{"compound": "low-density amorphous InGaZnO4 (5.53 g/cm³)", "system": "O atom (bonded to 1 In, 1 Ga and 1 Zn; 3.92 Å from the defect) at interstitial H (charge -1; as a hydroxyl; nearest metals Ga at 2.4 Å, Zn at 2.5 Å, Ga at 2.7 Å, In at 2.9 Å and Zn at 3.0 Å)", "method": "HSE06 on r²SCAN geometries", "remark": "such values missed their lab check; a learned potential made the glass; metals trap two of the electrons, and in HSE06 such forms are almost never as stable as charge +1; includes a lasting rearrangement of the glass", "¹⁷O quadrupole coupling C_Q (eQV_zz/h) [MHz]": 5.31}